Computed values

Calculations on RhNi4Ca2Ge3 (P-4m2) with DFT-r2SCAN yield a plasma energy of 4.15 eV, a √⟨v_F²⟩ of 3.67 ×10⁵ m/s, a ρ0 × λ of 11.4 ×10⁻¹⁶ Ω m², a lowest plasma frequency ωp of 2.38 eV, a largest principal plasma frequency of 4.80 eV and a ρλ product along the best axis of 8.79 ×10⁻¹⁶ Ω m².
With r²SCAN+rVV10, we obtain for C24H24CoN6O4 (P-1) an electric field gradient Vzz at Co of -15.6 ×10²¹ V/m², an asymmetry parameter η of the Co EFG tensor of 0.58, a Co quadrupolar coupling magnitude of 158 MHz and a highest Co NQR frequency of 32.7 MHz.
With DFT-r2SCAN, we obtain for IrRh3Zr4 (I4/mmm) a 4d orbital population per Zr atom (occupied states) of 2.9, an occupied Zr 4d band center relative to the Fermi level of -3.15 eV, a 4d orbital population per Rh atom (occupied states) of 8.3, an occupied Rh 4d band center relative to the Fermi level of -3.20 eV, a 5d orbital population per Ir atom (occupied states) of 8.0 and an occupied Ir 5d band center relative to the Fermi level of -3.61 eV.
Calculations on Bi4PtPd (P4/mmm) with r²SCAN+rVV10 yield an enthalpy of formation of -0.21 eV/atom.